GGA-PBEsol gives Mn₃Ir₃Sn₂ [P4mm] a net magnetization of 1.1 Bohr magnetons per atom.

GGA-PBEsol gives Ru2CoNi [P-6m2] a net magnetization of 0.2 Bohr magnetons per atom.

PBE+D3(BJ) predicts that NiBrI [R3m] (biaxial ε_∥ = +3%, (0001) plane) has a net magnetization of 0.0 Bohr magnetons per atom.

vdW-DF-C09 gives FeCo₇ [P4/mmm] (uniaxial strain ∥ [100]: -1.5%) a net magnetization of 1.7 Bohr magnetons per atom.

PBE+U predicts that Pb₄Cr₂O₇ [Cmce] has a net magnetization of 0.0 Bohr magnetons per atom.

PBE+D3(BJ) predicts that Hf₂ZrVSe₈ [P-3m1] (lattice fixed to that of Hf₂ZrVS₈) has a net magnetization of 0.1 Bohr magnetons per atom.

TASK predicts that Cu2MnGeS4 [Pmn21] (+4.5% shear strain between [001] and [100]) has a net magnetization of 0.6 Bohr magnetons per atom.

r2SCAN meta-GGA predicts that MoVS₄ [P-6m2] has a net magnetization of 0.2 Bohr magnetons per atom.